When Ca2Hf2Ge2O9Cl (P1) (close pair) is calculated with PET-MAD-S 1.6 (machine-learned potential) (remark: doubtful: the cells may differ in a second way, such as a distortion that only some of them made, so their differences needn't come from the stated change), the pair binding energy (negative = bound) is -0.361 eV.

We ran PBE0 on Rb2I2Cl11F (P1) (close dopant pair) (remark: doubtful: it includes the strain energy of another functional's geometry) and found that its pair binding energy (negative = bound) is -0.040 eV.

When Sn7BeRu4 (Cm) (close dopant pair) is calculated with SevenNet-l3i5 (machine-learned potential), the pair binding energy (negative = bound) is 0.011 eV.

When Ag4Te11SI4 (P1) (middle pair) is calculated with r2SCAN, the pair binding energy (negative = bound) is -0.021 eV.

We ran BEEF-vdW on Se18S8I (C2) (middle dopant pair) (remark: doubtful: it includes the strain energy of another functional's geometry) and found that its pair binding energy (negative = bound) is -0.375 eV.

We ran PBEsol on Al2ZnPdAg8 (I4mm) (distant pair) (remark: doubtful) and found that its pair binding energy (negative = bound) is 0.167 eV.

When Ge6Si9Sb (P1) (close dopant pair) is calculated with PET-OMat-S (machine-learned potential), the pair binding energy (negative = bound) is 0.402 eV.

We ran B3LYP on W5MoS3Te9 (Cm) (distant pair) (remark: doubtful: it includes the strain energy of another functional's geometry) and found that its pair binding energy (negative = bound) is -0.003 eV.

We ran PBEsol on Hf3Zr13W2P18 (P1) (middle pair) (remark: doubtful) and found that its pair binding energy (negative = bound) is -0.395 eV.

When Ba4BO7 (P1) (middle pair) is calculated with optB86b-vdW (remark: doubtful: it includes the strain energy of another functional's geometry), the pair binding energy (negative = bound) is -0.850 eV.

When W3As5Br (C2/m) (close dopant pair) is calculated with r2SCAN+rVV10 (remark: doubtful: it includes the strain energy of another functional's geometry), the pair binding energy (negative = bound) is -1.541 eV.

When Zr6V5BiC2 (R3m) (middle pair) is calculated with r2SCAN (remark: doubtful: the reference from which the result counts may be unsound), the pair binding energy (negative = bound) is 0.053 eV.